Computed values

r2SCAN meta-GGA predicts that Li on Ga's site next to Mg on Ga's site in wurtzite GaN (P63mc) (charge -1, C1 but nearly Cs symmetry, local vibrational mode: the 2nd highest of 5, in a phonon gap) has a modal KE fraction (N neighbour, 2.01 Å from defect Li) of 0.31, a modal KE fraction (N neighbour, 2.05 Å from defect Li) of 0.29, a proportion of the vibrational mode's kinetic energy localised on the lithium of the defect of 0.22 and an inclination to the c axis of the motion of the lithium atom in the defect of 82 °.